{"compound": "the Σ3 (33-1)/(1 1 13)[1-10] asymmetric tilt grain boundary in fcc Rh", "method": "DFT-r2SCAN", "remark": "not checked against measurements; the cut leaves faces that lie above the crystal's plain ones", "work of separation [J/m²]": 4.47}
{"compound": "W/W via interface, bcc (110) on both sides, with 3.5 H atoms/nm² at the interface", "system": "stacking from bottom to top, close-packed rows parallel", "method": "RPBE", "remark": "the same calculation in r2SCAN missed its lab check; an idealized interface", "work of separation (at the weakest cut) [J/m²]": 5.29}
{"compound": "Σ53 (950)[001] symmetric tilt grain boundary in fcc Cu", "method": "DFT-r2SCAN", "remark": "not checked against measurements", "work of separation [J/m²]": 2.86}
{"compound": "symmetric Σ17 (334) [1-10] tilt boundary in body-centered cubic niobium", "method": "DFT-r2SCAN", "remark": "not checked against measurements", "work of separation [J/m²]": 3.94}
{"compound": "Σ5 (001) twist grain boundary in rock-salt HfN", "method": "DFT-PBEsol", "remark": "not checked against measurements; the cut leaves faces that lie above the crystal's plain ones", "work of separation [J/m²]": 1.70}
{"compound": "Σ13(510) symmetric tilt grain boundary about the [001] axis in fcc aluminum", "method": "DFT-r2SCAN", "remark": "not checked against measurements; the work of separation may be too high", "work of separation [J/m²]": 1.64}
{"compound": "the D023 Al3Zr(114) / 7.7 Cl atoms per nm² / D023 Al3Zr(114) junction", "system": "listed from the bottom up, close-packed rows parallel, the two leads twinned", "method": "RPBE", "remark": "the same calculation in r2SCAN missed its lab check; an idealized interface; the parted faces rebuild; a small or negative work is unsure; a lower structure may exist", "work of separation (at the weakest cut) [J/m²]": 0.02}
{"compound": "the Σ87 (11 -7 2)[11-2] symmetric tilt grain boundary in bcc Mo", "method": "DFT-r2SCAN", "remark": "not checked against measurements", "work of separation [J/m²]": 4.42}